First-principles data

crystal; method; formation energy with respect to the atom in crystalline silicon [eV]; net energy change on hopping [eV]
Si hopping along Si³⁺-O-Si⁴⁺ at a Si(111)/SiO2 interface, model A (across 1: Si-O-Si 117°); PET-MAD (a learned potential); 3.59; 0.241